AlCuPd2 (space group Fm-3m, #225) by DFT (r2SCAN) => calculated band gap 0.00 eV
AgMgGaTe3 (space group P-4) by HSE06+D3 => calculated band gap 1.58 eV
Pr4Rh7Sb6 (space group Im-3m) by DFT (r2SCAN) (remark: 4f levels left out) => calculated band gap 0.00 eV
ditin trioxide (space group R-3, #148) by hybrid DFT (HSE06) => calculated band gap 3.21 eV
CdMgTe2 (space group P-4m2, #115) by r²SCAN+rVV10 => calculated band gap 2.00 eV
LiRbHPO3 (space group C2, #5) by hybrid DFT (HSE06) => calculated band gap 7.71 eV
Sc2LiO (space group R-3m, #166) by DFT (r2SCAN) => calculated band gap 0.00 eV
VS2H (space group P21/m, #11) by DFT (r2SCAN) => calculated band gap 0.82 eV